DFT results

bare W(110), reaction EtOH → C2H5O* + H* (by C-H scission; EtOH = ethanol), 1.13 nm² cell, gas at 10 Pa | transition-state theory on rev-vdW-DF2//r2SCAN+rVV10 (remark: this method missed its lab check on sticking probabilities; assumes that the H is carried off; with estimated vibrations) | log10 of the net rate per site in s⁻¹ at 150 °C, ignoring competing reactions 4.4 | log10 of the net rate per site in s⁻¹ at 250 °C, ignoring competing reactions 3.9 | log10 of the net rate per site in s⁻¹ at 350 °C, ignoring competing reactions 3.4 | log10 of the net rate per site in s⁻¹ at 450 °C, ignoring competing reactions 3.1
model SiOCH: methylated a-SiO2, 2.8 Si-CH3 nm⁻², 1.4 OH nm⁻², reaction OH* + CF3C2H4SH → C3H4F3S* + H2O, surface cell area 1.45 nm², p = 10 Pa | transition-state theory on rev-vdW-DF2//r2SCAN+rVV10 (remark: this method missed its lab check on sticking probabilities; one patch of a glass that a learned potential made; the slab may have a lower form) | log10 of the net rate per site in s⁻¹ at 150 °C, ignoring competing reactions -13.2 | log10 of the net rate per site in s⁻¹ at 250 °C, ignoring competing reactions -11.0 | log10 of the net rate per site in s⁻¹ at 350 °C, ignoring competing reactions -9.4 | log10 of the net rate per site in s⁻¹ at 450 °C, ignoring competing reactions -8.3
clean Pt(111) surface, reaction [C2H3O2]* + MoCl5 → Cl* + [C2H3O2]MoCl4* at a full inhibitor layer of acetic acid (bound by AcOH → C2H3O2* + ½ H2; 7.2 per nm²), less one molecule per cell,, surface cell area 1.67 nm², p = 10 Pa | transition-state theory on rev-vdW-DF2//r2SCAN+rVV10 (remark: not checked against measurements; a product has no bond to the surface, and might desorb; each molecule is taken to wait as the bound ion; the adsorbed precursor is ionized, so this holds only at about one per cell; the product can fall back, so it assumes a further step that takes 1 s; with estimated vibrations) | log10 of the net rate per site in s⁻¹ at 250 °C, ignoring competing reactions -0.5 | log10 of the net rate per site in s⁻¹ at 400 °C, ignoring competing reactions -3.5 | log10 of the net rate per site in s⁻¹ at 550 °C, ignoring competing reactions -5.3
amorphous Si3N4, surface groups: 4.3 NH2/nm² + 4.3 NH/nm², reaction N-H* + Ru(C6H6)(chd) → N-Ru(C6H6)(chd·H)* (Ru(C6H6)(chd) = (benzene)(1,3-cyclohexadiene)ruthenium) at a full inhibitor layer of acetylacetone (enol) (bound by Hacac + NH2* → C5H7O2* + NH3; 3.4 per nm²), surface cell area 1.16 nm², p = 10 Pa | transition-state theory on HSE06-D3(BJ)//r2SCAN+rVV10 (remark: not checked against measurements; from a constrained structure, not a true saddle; its edge-sharing tetrahedra may be unusually reactive; one patch of a glass that a learned potential made; the final products' energy is unknown; the slab has a lower form; with estimated vibrations) | log10 of the net rate per site in s⁻¹ at 150 °C, ignoring competing reactions -69.5 | log10 of the net rate per site in s⁻¹ at 250 °C, ignoring competing reactions -56.4 | log10 of the net rate per site in s⁻¹ at 350 °C, ignoring competing reactions -47.4
TiN(111), with a full layer of O in the places of the next N, and H on one O in three, reaction O-H* + HfCl4 → O-HfCl3* + HCl at a full inhibitor layer of trimethoxy(propyl)silane (bound by Si(nPr)(OMe)3 + H* → SiC5H13O2* + CH4O; 1.8 per nm²), 1.62 nm² cell, gas at 10 Pa | transition-state theory on r2SCAN+rVV10 (remark: not checked against measurements; an unconfirmed saddle; other bonds change too; the separated products may be too high; with estimated vibrations) | log10 of the net rate per site in s⁻¹ at 150 °C, ignoring competing reactions -1.5 | log10 of the net rate per site in s⁻¹ at 250 °C, ignoring competing reactions -1.6 | log10 of the net rate per site in s⁻¹ at 350 °C, ignoring competing reactions -1.6
clean Ru(0001) surface, reaction Ru(PhEt)(Et-chd) → Ru(PhEt)* + Et-chd* (Ru(PhEt)(Et-chd) = (1-ethyl-1,4-cyclohexadiene)(ethylbenzene)ruthenium) at a full inhibitor layer of acetic acid (bound by AcOH → C2H3O2* + ½ H2; 7.6 per nm²), surface cell area 1.57 nm², p = 10 Pa | transition-state theory on optB88-vdW//r2SCAN+rVV10 (remark: not checked against measurements; a structure isn't fully relaxed; a surface atom is drawn up, over an unknown barrier; from a constrained structure, not a true saddle; its electronic state is in doubt; the final products' energy is unknown; with estimated vibrations) | log10 of the net rate per site in s⁻¹ at 150 °C, ignoring competing reactions -64.5 | log10 of the net rate per site in s⁻¹ at 250 °C, ignoring competing reactions -52.2 | log10 of the net rate per site in s⁻¹ at 350 °C, ignoring competing reactions -43.9
a-HfO2 with a surface OH coverage of 6.7 per nm², reaction O-H* + hexyne → O-(hexyne·H)* (hexyne = 3-hexyne), surface cell area 1.19 nm², p = 10 Pa | transition-state theory on r2SCAN+rVV10 (remark: this method missed its lab check on sticking probabilities; a lower path may exist; one patch of a glass that a learned potential made) | log10 of the net rate per site in s⁻¹ at 150 °C, ignoring competing reactions -11.7 | log10 of the net rate per site in s⁻¹ at 250 °C, ignoring competing reactions -9.9 | log10 of the net rate per site in s⁻¹ at 350 °C, ignoring competing reactions -8.6 | log10 of the net rate per site in s⁻¹ at 450 °C, ignoring competing reactions -7.7
amorphous TiO2 with 4.1 OH per nm², reaction O-H* + HfCl4 → O-HfCl3* + HCl at a full inhibitor layer of acetylacetone (enol) (bound by Hacac + OH* → C5H7O2* + H2O; 2.0 per nm²), 1.46 nm² cell, gas at 10 Pa | transition-state theory on optB88-vdW//r2SCAN+rVV10 (remark: not checked against measurements; one patch of a glass that a learned potential made; with estimated vibrations) | log10 of the net rate per site in s⁻¹ at 150 °C, ignoring competing reactions 4.1 | log10 of the net rate per site in s⁻¹ at 250 °C, ignoring competing reactions 4.1 | log10 of the net rate per site in s⁻¹ at 350 °C, ignoring competing reactions 4.1
bare C54-TiSi2(001), reaction Ru(cymene)(chd) → Ru(chd)* + cymene* (Ru(cymene)(chd) = (1,3-cyclohexadiene)(p-cymene)ruthenium), 1.57 nm² cell, gas at 10 Pa | transition-state theory on r2SCAN+rVV10 (remark: this method missed its lab check on sticking probabilities; a by-product's leaving isn't counted; a higher saddle may lie on the way; a lower path may exist; other bonds change too; the adsorbed molecule has a nearly broken bond; the product can fall back, so it assumes a further step that takes 1 s; the saddle covers only part of the step; the saddle may be that of another motion; the slab has a lower form; with estimated vibrations) | log10 of the net rate per site in s⁻¹ at 150 °C, ignoring competing reactions 2.7 | log10 of the net rate per site in s⁻¹ at 250 °C, ignoring competing reactions 3.9 | log10 of the net rate per site in s⁻¹ at 350 °C, ignoring competing reactions 3.7 | log10 of the net rate per site in s⁻¹ at 450 °C, ignoring competing reactions 3.3
bare Mo(110), reaction MoCl5 → MoCl4* + Cl* at a full inhibitor layer of diethyl disulfide (bound by Et2S2 → 2 C2H5S*; 2.6 per nm²), less one molecule per cell,, 1.54 nm² cell, gas at 10 Pa | transition-state theory on optB88-vdW//r2SCAN+rVV10 (remark: not checked against measurements; an unconfirmed saddle; the inhibitors move aside, over an unknown barrier; the product can fall back, so it assumes a further step that takes 1 s; with estimated vibrations) | log10 of the net rate per site in s⁻¹ at 250 °C, ignoring competing reactions 1.3 | log10 of the net rate per site in s⁻¹ at 400 °C, ignoring competing reactions 1.0 | log10 of the net rate per site in s⁻¹ at 550 °C, ignoring competing reactions 0.8
amorphous Al2O3 with 7.2 OH per nm², reaction [C5H7O2]* + Mo(PhEt)2 → [C5H7O2]Mo(PhEt)* + PhEt (Mo(PhEt)2 = bis(ethylbenzene)molybdenum) at a full inhibitor layer of acetylacetone (enol) (bound by Hacac + OH* → C5H7O2* + H2O; 3.6 per nm²), 1.11 nm² cell, gas at 10 Pa | transition-state theory on HSE06-D3(BJ)//r2SCAN+rVV10 (remark: not checked against measurements; crowded by its periodic images; from a constrained structure, not a true saddle; one patch of a glass that a learned potential made; the slab has a lower form; the top may be a constrained point on the way into the layer; the true top may be higher; with estimated vibrations) | log10 of the net rate per site in s⁻¹ at 150 °C, ignoring competing reactions -25.7 | log10 of the net rate per site in s⁻¹ at 250 °C, ignoring competing reactions -21.2 | log10 of the net rate per site in s⁻¹ at 350 °C, ignoring competing reactions -18.2
amorphous Ta2O5 with 4.7 OH per nm², reaction O-[C4H12NSi]* + MoO2Cl2 → O-MoO2Cl* + [C4H12NSi]Cl at a full inhibitor layer of bis(dimethylamino)dimethylsilane (bound by SiMe2(NMe2)2 + H* → SiC4H12N* + C2H7N; 3.1 per nm²), less one molecule per cell,, 1.27 nm² cell, gas at 10 Pa | transition-state theory on HSE06-D3(BJ)//r2SCAN+rVV10 (remark: not checked against measurements; one patch of a glass that a learned potential made; the slab has a lower form; with estimated vibrations) | log10 of the net rate per site in s⁻¹ at 250 °C, ignoring competing reactions -10.3 | log10 of the net rate per site in s⁻¹ at 400 °C, ignoring competing reactions -8.2 | log10 of the net rate per site in s⁻¹ at 550 °C, ignoring competing reactions -6.8